When C28H24N2O4S4 (space group P-1, No. 2) (under an applied pressure of 1.5 GPa) is calculated with HSEsol, the electron effective mass m* is 1.65 m₀. When SnZrO3 (space group P4mm, No. 99) (+0.5% uniaxial strain parallel to [110]) is calculated with DFT (r2SCAN), the electron effective mass m* is 0.34 m₀. We ran HLE17 on YAB (YAl3B4O12) (under an applied pressure of 12 GPa) (remark: doubtful) and found that its electron effective mass m* is 3.47 m₀. When C12H4N2Se2 (space group P-1) is calculated with r2SCAN+rVV10, the electron effective mass m* is 1.64 m₀. When C22H10Cl4N2 (space group P-1, No. 2) (under an applied pressure of 1 GPa) is calculated with r2SCAN+D3(BJ), the electron effective mass m* is 1.78 m₀. When PbIn2Te4 (space group I422, No. 97) (fixed BaIn2Te4 cell) is calculated with DFT (r2SCAN), the electron effective mass m* is 0.20 m₀. We ran r2SCAN+rVV10 on Pb4Cd2O4BrCl3 (space group P1, No. 1) (under biaxial strain of +1.5% in the (010) plane, other dimensions fixed) and found that its electron effective mass m* is 0.48 m₀. When Sn2TeO6 (space group P-31m, No. 162) is calculated with DFT-LDA (remark: doubtful), the electron effective mass m* is 1.47 m₀. When magnesium aluminium oxide spinel (space group Fd-3m, No. 227) (-1% equibiaxial strain in (110)) is calculated with TASK, the electron effective mass m* is 0.43 m₀. We ran WC on Cd2PtO4 (space group Cmmm, No. 65) and found that its electron effective mass m* is 0.26 m₀. We ran HSE06+D3 on C4H4O2 (space group P21, No. 4) (under an applied pressure of 1 GPa) and found that its electron effective mass m* is 1.64 m₀. When wurtzite zinc monoselenide (-1.5% uniaxial strain parallel to [11-20]) is calculated with hybrid DFT (HSE06), the electron effective mass m* is 0.13 m₀. In experiments on unstrained ZnSe (cubic, F-43m), the electron mass is 0.16 m_e. When magnesium carbodiimide (MgCN2) (space group R-3m, No. 166) (-3% uniaxial strain parallel to [0001]) is calculated with TM, the electron effective mass m* is 0.98 m₀. We ran TASK on Li3CrO3H3 (space group R3, No. 146) (remark: doubtful) and found that its electron effective mass m* is 4.51 m₀. We ran DFT (PBEsol) on Cs3K2AgSb2 (space group R-3m, No. 166) (under biaxial strain of -3.6% in the (10-10) plane, other dimensions fixed) and found that its electron effective mass m* is 0.61 m₀. We ran DFT (r2SCAN) on Ba2PbZr3O9 (space group C2) (+3.6% biaxial strain in the (100) plane) and found that its electron effective mass m* is 0.75 m₀. When Hf2Zr2S5Se3 (space group Pm, No. 6) is calculated with r2SCAN+D3(BJ), the electron effective mass m* is 0.49 m₀. We ran DFT (r2SCAN) on Rb2AgTlF6 (space group C2/m, No. 12) and found that its electron effective mass m* is 0.54 m₀. When TlZnSbBr6 (space group P312) is calculated with hybrid DFT (HSE06), the electron effective mass m* is 1.21 m₀. When hafnium titanate (HfTiO4) (space group Pm, No. 6) is calculated with hybrid DFT (HSE06) (remark: doubtful), the electron effective mass m* is 2.29 m₀. When CaIn2O4 (space group I4/mmm) is calculated with r2SCAN+D3(BJ), the electron effective mass m* is 0.23 m₀. We ran HLE17 on common salt (NaCl) (space group R3m, No. 160) and found that its electron effective mass m* is 0.56 m₀. We ran PBEsol+D3(BJ) on Au3NO3Se (space group R3c, No. 161) and found that its electron effective mass m* is 0.77 m₀. When SrSnSe2 (space group P4/mmm, No. 123) is calculated with vdW-DF, the electron effective mass m* is 0.13 m₀.